## Ru(0001) (clean surface), H2O adsorbed on a full inhibitor layer of 1,3-dimethylimidazol-2-ylidene (bound by IMe → C5H7N2* + ½ H2; 3.8 per nm²), 1.57 nm² cell
r2SCAN+rVV10 results
minimum interatomic distance between H of the adsorbed molecule and C of the substrate surface: 2.31 angstrom
net QTAIM (Bader) charge of the adsorbed species: -0.05 e

## W(110) (clean surface), H2 adsorbed on a full inhibitor layer of ethanethiol (bound by EtSH → C2H5S* + ½ H2; 6.1 per nm²), 1.48 nm² cell
r2SCAN+rVV10 results
minimum interatomic distance between H of the adsorbed molecule and C of the substrate surface: 3.23 angstrom
net QTAIM (Bader) charge of the adsorbed species: 0.00 e